Simulation summary

Task: estimate the r2SCAN meta-GGA result for C2P2TiV3 (P3m1, no. 156).
Answer: volume 11.4 Å³ per atom

Task: estimate the SevenNet-0 (machine-learned potential) result for HfMg2O10Ti3 (Cm, no. 8).
Answer: transverse elastic wave velocity in the polycrystal 3.685 km s⁻¹ and Debye temperature Θ_D from the average sound velocity 534.5 K

Q: What does r2SCAN meta-GGA give for O(N) in CNNbZr (P3m1, no. 156) (doped with 11.1% oxygen)?
A: The lattice constant a is 3.135 angstrom, the unit-cell parameter c is 5.487 angstrom, the average bond length at the dopant site (6 nearest neighbors) is 2.328 angstrom and the relative change in volume per atom is 0.075 %.

Q: What does PET-OMAD-S (machine-learned potential) give for AuPdTi (I4mm, no. 107)?
A: The bulk elastic modulus is 171 GPa.

Q: What does HSE06 hybrid DFT give for a (100) thin film of InScSr (~7 Å thick, indexed on the ordered crystal's axes, outermost In replaced by Mg)?
A: The work function Φ is 2.90 eV.

Q: What does r²SCAN+SOC give for neutral Va(Hf) (site 2 of 2) in C5Hf4Nb (C2/m, no. 12) (30-atom supercell)?
A: The electronic DOS in a window of about ±0.4 eV centered on the Fermi energy is 0.218 states/eV per atom.

Task: estimate the r²SCAN+SOC result for neutral Sb(Sc) (3-fold site) in C2SbSc3 (P63/mmc, no. 194) (36-atom supercell).
Answer: electronic DOS in a window of about ±0.4 eV centered on the Fermi energy 0.379 states/eV per atom

Q: What does SevenNet-l3i5 (machine-learned potential) give for DyGdO8V2 (I-4m2, no. 119)?
A: The modulus of rigidity (Hill average) is 42.62 GPa, the Hill-averaged Young's modulus is 114.7 GPa, the maximum zone-centre vibrational frequency of the computational cell is 857.2 1/cm, the enthalpy of mixing ΔH_mix from the I41/amd end members GdVO4 and DyVO4 is 0.966 meV/atom, the Poisson's ratio ν_H in the Hill approximation is 0.345 and the polycrystalline longitudinal sound velocity is 5.765 km s⁻¹.